PBEsol on r2SCAN geometries run on IrO2 [P42/mnm], solute Mn atoms, chemical potentials bounded by the elemental phases or spontaneous vacancy formation, competing compounds not considered (remark: the same calculation in r2SCAN missed its lab check; this route is in doubt) finished: equilibrium Ea for Ir-vacancy-assisted diffusion from the ground-state site, Ir-rich = 7.21 eV, O-rich equilibrium activation enthalpy of diffusion via V_Ir, with its most stable site as the zero of energy = 4.55 eV